Computed values

HSE06 ΔSCF on r²SCAN+rVV10 geometries predicts that an F atom (bonded to Si of the surface) of reacted NF3 (split into CH3F2N (with CH3 from the slab, with no bond to the surface) and F (on Si)) on α-cristobalite SiO2(101) surface with 4.9 Si-CH3 groups per nm² (coverage = 0.61/nm2) (remark: not checked against measurements; other products may be lower) has a F 1s binding energy minus that of F bonded to N in gaseous NF3 of -3.34 eV.

r2SCAN predicts that vacancy-mediated Ru diffusion on the Ni sublattice in MnP-type nickel monosilicide in Pnma, #62 (path: the lowest for long-range travel along one line) (remark: a rival form or path lies close; not checked against measurements) has a pressure derivative of the migration barrier, dE_m/dP of 2.3 Å^3, a dE_m/dε for in-plane biaxial strain, (001) plane (ε > 0 in tension) of -12 meV/% and a strain derivative of the migration barrier for uniaxial stress along [100] (tensile strain positive) of 21 meV/%.

a collision-limit estimate on CCSD(T)//PBE0-D3(BJ) predicts that the gas-phase reaction Pb(NEt2)2 → Pb(NEt2) + NEt2 (remark: not checked against measurements) has a maximum possible log10 k∞ at 200 °C, k∞ in s⁻¹ of -0.8, a maximum possible log10 k∞ at 300 °C, k∞ in s⁻¹ of 2.9 and a maximum possible log10 k∞ at 400 °C, k∞ in s⁻¹ of 5.4.

LAK + Landauer transport predicts that the bcc Mo(110) / P63/mmc Al3Ir(11-20) junction (listed from the bottom up, matched at 9:1 surface cells, strained by up to 2.8%, close-packed rows parallel) (remark: the same calculation in r2SCAN missed its lab check on sharp joins of pure metals; an idealized interface) has a RA of 6.78 fΩ m², a mean probability of electron backscattering into the lower Mo for incidence from that side of 90.6 %, a R̄ for electrons incident from the upper Al3Ir of 58.8 % and a specific Landauer conductance (per unit area) of 0.1101 ×10¹⁵ S/m².